MgCu4P2 (P42/mnm), -1.6% biaxial strain in the (001) plane; r²SCAN; theoretical E_g 0.00 eV
tetragonal InGa2AlAs4 (#111); HSE06; theoretical E_g 1.29 eV
monoclinic Zr3S3SeTe2 (#8); rVV10; theoretical E_g 0.17 eV
tetragonal VTa (#129), on the lattice of VW; revTPSS; theoretical E_g 0.00 eV